Calculated properties

an O dangling bond (backed by two Hf) near the interface of amorphous HfO₂ on monolayer WS₂ (1.2 Å into the amorphous HfO2 from interface 2) was studied in r2SCAN+rVV10 (remark: one site in one model; shallow levels aren't counted), where its lowest-energy charge state throughout the monolayer WS₂ gap equals -1 e.